Crystal; Symmetry; Functional; Result
Mg1 Sc2 Zr1; P4mm, #99; r²SCAN; cell volume per atom 23.8 Å3/atom
As2 Ba1 Ir1; Cmcm, #63; r²SCAN; "interband contribution to ε2 at 0.5 eV 36; interband contribution to ε2 at 0.75 eV 34; interband contribution to ε2 at 1 eV 27; interband contribution to ε2 at 1.25 eV 18; interband contribution to ε2 at 1.5 eV 16; interband contribution to ε2 at 2 eV 14"
Ca1 Co1 Ga2; Cmcm, #63; r²SCAN; "average Bader volume per Ca atom 14.1 Å3; average Bader volume per Co atom 17.0 Å3; average Bader volume per Ga atom 20.7 Å3"
Ba1 Nb1 O6 Sr1 W1; F-43m, #216; r2SCAN+U; "abs(CQ) for Sr 0.151 MHz; maximum strontium nuclear quadrupole resonance (NQR) frequency 0.025 MHz; Vzz(Nb) -0.34 ×10²¹ V/m²; asymmetry parameter of the electric field gradient at Nb 0.00; abs(CQ) for Nb 2.62 MHz; maximum niobium nuclear quadrupole resonance (NQR) frequency 0.437 MHz"